DFT results

- tetragonal lanthanum zinc selenide (La5ZnSe4) in I4/m, #87: r2SCAN+rVV10 closest La–Se contact distance 3.04 Å, closest La–Zn contact distance 3.05 Å
- orthorhombic intermetallic Ti5Ta2Pd in Fmm2, #42: r2SCAN first-neighbor distance r(Ti–Ti) 2.68 Å, closest Ti–Ta contact distance 2.74 Å, closest Ti–Pd contact distance 2.78 Å
- orthorhombic yttrium chromium boride (Y2CrB6) in Pbam, #55: r2SCAN first-neighbor distance r(B–B) 1.72 Å, closest Cr–B contact distance 2.33 Å, closest Y–B contact distance 2.58 Å
- monoclinic potassium bismuth copper bromide (KBiCuBr5) in C2/c, #15: r2SCAN+rVV10 closest Cu–Br contact distance 2.41 Å, closest Bi–Br contact distance 2.84 Å, closest K–Br contact distance 3.22 Å
- Sr2BrClF2 in P4mm: r2SCAN closest Sr–F contact distance 2.48 Å, closest Sr–Cl contact distance 3.13 Å, closest Sr–Br contact distance 3.20 Å
- tetragonal intermetallic NiIrPt6 in I4/mmm, #139: r2SCAN closest Ir–Pt contact distance 2.68 Å, closest Ni–Pt contact distance 2.68 Å, first-neighbor distance r(Pt–Pt) 2.73 Å
- monoclinic C6H16Ag2Br4N2 in P21/c, #14: r2SCAN+rVV10 closest N–H contact distance 1.03 Å, closest C–H contact distance 1.09 Å, closest H–Br contact distance 2.33 Å, closest Ag–Br contact distance 2.68 Å
- NdHg2 in P6/mmm: r2SCAN first-neighbor distance r(Hg–Hg) 2.86 Å, closest Nd–Hg contact distance 3.37 Å
- monoclinic C6H2N10O10 in P21/c, #14: r2SCAN+rVV10 closest C–H contact distance 1.09 Å, closest O–N contact distance 1.21 Å, first-neighbor distance r(N–N) 1.26 Å, closest C–N contact distance 1.30 Å
- RbSi in I41/acd: r2SCAN first-neighbor distance r(Si–Si) 2.41 Å, closest Rb–Si contact distance 3.61 Å
- monoclinic Br4 Cs2 F2 Nb1 in C2/m, #12: r2SCAN+rVV10 closest Nb–F contact distance 1.91 Å, closest Nb–Br contact distance 2.61 Å, closest Cs–F contact distance 3.25 Å
- rhombohedral lanthanum gold aluminum silicide (LaAuAl4Si2) in R-3m, #166: r2SCAN closest Al–Si contact distance 2.56 Å, closest Au–Al contact distance 2.57 Å, closest La–Si contact distance 3.10 Å
- CrAlSi in Fdd2: r2SCAN closest Cr–Si contact distance 2.48 Å, closest Cr–Al contact distance 2.49 Å
- Mo2Zn in P-3m1: r2SCAN first-neighbor distance r(Mo–Mo) 2.66 Å, first-neighbor distance r(Zn–Zn) 2.66 Å
- Cr2Ru3Ir3 in Pm: r2SCAN closest Cr–Ir contact distance 2.65 Å, closest Cr–Ru contact distance 2.65 Å, first-neighbor distance r(Ru–Ru) 2.65 Å
- tetragonal Ga4 Ge1 Pb4 S12 in P-421c, #114: r2SCAN closest Ge–S contact distance 2.22 Å, closest Ga–S contact distance 2.27 Å, closest Pb–S contact distance 2.81 Å
- monoclinic Br1 F2 K1 Tl2 in P21/m, #11: r2SCAN+rVV10 closest Tl–F contact distance 2.38 Å, closest K–F contact distance 2.57 Å, closest Tl–Br contact distance 3.08 Å
- Sc2Mg3Co2 in Cmmm: r2SCAN first-neighbor distance r(Co–Co) 2.35 Å, closest Sc–Co contact distance 2.64 Å, closest Mg–Co contact distance 2.81 Å, first-neighbor distance r(Mg–Mg) 3.11 Å
- CaMnOSe in Cmc21: r2SCAN closest Mn–O contact distance 1.95 Å, closest Ca–O contact distance 2.30 Å, closest Mn–Se contact distance 2.58 Å
- TlCuZn2Br6 in C2/c: r2SCAN+rVV10 closest Cu–Br contact distance 2.34 Å, closest Zn–Br contact distance 2.35 Å, closest Tl–Br contact distance 3.30 Å
- orthorhombic barium indium silicide (BaIn2Si2) in Cmcm, #63: r2SCAN first-neighbor distance r(Si–Si) 2.35 Å, closest In–Si contact distance 2.68 Å, closest Ba–Si contact distance 3.46 Å
- trigonal Bi1 K1 O6 Te1 in P312, #149: r2SCAN closest Te–O contact distance 1.95 Å, closest Bi–O contact distance 2.11 Å, closest K–O contact distance 2.77 Å
- Nb12InGa3 in Pmmm: r2SCAN first-neighbor distance r(Nb–Nb) 2.48 Å, closest Nb–Ga contact distance 2.84 Å, closest Nb–In contact distance 2.93 Å
- orthorhombic intermetallic ScMg5 in Cmmm, #65: r2SCAN first-neighbor distance r(Mg–Mg) 3.05 Å, closest Sc–Mg contact distance 3.11 Å